Formula, Space group, Case, Method, Remark, Theoretical energy band gap [eV], measured
Ge3C6O6N2H14, "P21212, no. 18", -, G0W0 with spin-orbit coupling, -, 6.83, -
FeBa2O3Br, "P4/nmm, no. 129", -, r²SCAN+U+rVV10, -, 2.84, -
As2S5, "Fdd2, no. 43", -, HSE, -, 2.70, As2S5 (amorphous): optical gap 2.2 eV (optical absorption edge)
half-Heusler CoTiSb, "F-43m, no. 216", -, HSE, -, 1.40, -
potassium lithium beryllium oxide KLiBeO2, "C2/c, no. 15", -, HSE, -, 7.10, -
Sr3Al2O6, I4/mmm, -, r²SCAN, -, 2.64, Sr3Al2O6 (Pa-3): band gap 6.3 eV
TaVGa intermetallic, "Cmcm, no. 63", -, r²SCAN, -, 0.00, -
BaTe3, P-421m, -, HSE, -, 1.50, -
gallium aluminum nitride Ga3AlN4, "Pm, no. 6", -, HSE, -, 3.72, "Al0.25Ga0.75N (alloy): optical gap 4.2 eV (film, nanostructure, 10 K, approximate absorption edge, waveguide layer in GaN quantum dot heterostructure, photoluminescence excitation)"
InCuGeSe4, "I-4, no. 82", -, DD-r²SCANH with spin-orbit coupling, -, 1.68, InCuGeSe4 (tetragonal): band gap 1.26 eV
SrBaNBr, "R-3m, no. 166", -, HSE, -, 2.38, -
ZnCl2, I-42d, -, HSE, -, 5.66, -
orthorhombic Sb2Se3, -, -, HSE, -, 1.41, band gap 1.2 eV (300 K)
vuagnatite (CaAlSiO5H), -, -, r²SCAN, -, 6.31, -
norbergite (Mg3SiO4F2), -, -, HSE, -, 7.19, -
wurtzite BeO, "P63mc, no. 186", -, HSE, -, 9.58, band gap 10.59 eV (wurtzite)
ZrPtPb intermetallic, "F-43m, no. 216", -, HSE, -, 1.10, -
La2Hf2O7, Cmc21, start: HSE06, G0W0 from HSE06 with spin-orbit coupling, -, 6.69, "La2Hf2O7 (amorphous): optical gap 5.43 eV (film, indirect, annealed at 850 C, transmittance Tauc plot)"
LiBaAgAs2, I-4m2, -, HSE06 with spin-orbit coupling, -, 0.00, -
PrInTe2, R-3m, -, HSE, 4f levels left out, 0.14, -
CaAgPO4, Cmcm, -, HSE, -, 3.79, -
CrYTeO6, "P-31c, no. 163", -, HSE, -, 4.63, -
vanadium selenide VSe5, "Cmcm, no. 63", -, r²SCAN+rVV10, -, 0.00, -
As2TeSe2, "C2/m, no. 12", -, HSE, -, 1.11, As2TeSe2 (amorphous): optical gap 1.01 eV (optical absorption edge)
cubic perovskite UKO3, -, -, r²SCAN, -, 1.66, -
Cd2TeS, P-4m2, -, HSE06+D3, -, 1.44, -
LiTlHPO3, C2, -, HSE06+D3, -, 5.12, -
Zr2Mn3Ni, P63/mmc, -, r²SCAN, -, 0.00, -
Al2CS, I-42d, -, HSE, -, 2.52, -
KLi2As, Pmmn, -, an optimally tuned hybrid with spin-orbit coupling, -, 1.91, -
orthorhombic KSCN, -, -, r²SCAN, -, 4.51, -
NaB3S5, "P1, no. 1", -, HSE, -, 3.44, -